First-principles data

Within AM05, CaCdOSe (#186) is found to have a calculated direct gap E_g,dir of 1.180 eV.

Within HSE, Mg2Zn3Se4Te (#44) (at a pressure of 6 GPa) is found to have a calculated direct gap E_g,dir of 2.650 eV.

LiZn2ScSe4 (I-42m) was studied in HISS, where its calculated direct gap E_g,dir equals 3.671 eV, its VRH shear modulus G equals 17.53 GPa, its polycrystalline Young's modulus (Hill) equals 47.09 GPa, its elastic constant C11 equals 63.10 GPa, its elastic constant C12 equals 43.13 GPa and its elastic constant C13 equals 41.84 GPa.

Within DFT-LDA, Ca2MgSe3 (#9) is found to have a calculated direct gap E_g,dir of 2.741 eV.

Within HSE, Li3N (lithium nitride) (#221) (under uniaxial strain of -1.5% in the [001] direction) is found to have a calculated direct gap E_g,dir of 2.583 eV.

Mg2STe (#156) (under uniaxial strain of -2% in the [0001] direction) was studied in HSE, where its calculated direct gap E_g,dir equals 2.499 eV, its strain energy equals 1.859 meV per atom and its axial stress under uniaxial loading (tensile positive) equals -1.039 GPa.

BeCdO2 (#122) (at a pressure of 12 GPa) was studied in GW (G0W0@r2SCAN), where its calculated direct gap E_g,dir equals 3.454 eV.

Li2TlAlSe4 (#82) was studied in PBEsol+D3(BJ), where its calculated direct gap E_g,dir equals 1.618 eV.

Ga2PAs (#156) (+3.38% [11-20]/[1-100] shear strain) was studied in HSE, where its calculated direct gap E_g,dir equals 1.442 eV, its strain energy equals 4.065 meV per atom and its τ_shear equals 1.779 GPa. As measured, GaP0.5As0.5 (alloy, F-43m) has a smallest direct gap of 2.04 eV (polycrystal, 1e+17 carriers per cm³, 300 K, electroreflectance).

Ag2HgSiS2Te2 (#42) was studied in HSE, where its calculated direct gap E_g,dir equals 0.882 eV and its hole conductivity effective mass (directional harmonic mean) equals 0.500 m₀.

cubic potassium zinc fluoride (+1.5% (001) biaxial strain) was studied in DD-RSH-CAM, where its calculated direct gap E_g,dir equals 11.80 eV.

Within DD-r2SCANH, Li2ScGaS4 (#82) is found to have a calculated direct gap E_g,dir of 4.885 eV.

Zn4Hg2Se2TeS3 (#5) was studied in HSE, where its calculated direct gap E_g,dir equals 1.518 eV.

Within LDA+U, LuSBr (Pmmn) is found to have a calculated direct gap E_g,dir of 2.503 eV.

ScTlGeBr6 (P312) was studied in GLLB-SC, where its calculated direct gap E_g,dir equals 4.354 eV.

Within Hartree-Fock, GeSc2Te4 (R-3m) (+1.5% biaxial strain in the (0001) plane, other dimensions held) is found to have a calculated direct gap E_g,dir of 5.921 eV.